First-principles data

polar-oriented Al0.25Ga0.75N with Si3N4 overlayers, Al atom (bonded to 3 N at 1.85 to 1.89 Å; 2.0 Å from the defect's centre; 5.8 Å into the Al0.25Ga0.75N from the interface at the metal face (0001) of Al0.25Ga0.75N) at an N vacancy (charge +1; 5.8 Å into the Al0.25Ga0.75N from the interface at the N face (000-1) of Al0.25Ga0.75N) in a stack | HSE06 (remark: one small model of the interface) | intrinsic-atomic-orbital (IAO) charge of Al (ground state): 0.95 e
silicon, native Si interstitial complexed with Au on a lattice site (Si_i–Au_Si), net spin moment: 0 μB for charge +1, 1 μB for charge 0 | HSE06 (remark: it has rearranged away from the named sites; one charge is never the lowest (negative U); such values missed their lab check) | relaxation energy (charge +1, from the geometry of charge 0): 0.12 eV